r²SCAN predicts that the Zr₃AsTe₃ (101̄0) surface (P6₃/m, no. 176) has a work function of 5.0 eV.